According to DFT-PBEsol, Rh2CuAl5 (space group Pm, No. 6) has an average distance from the Rh site to its 13 nearest neighbors of 2.747 Å.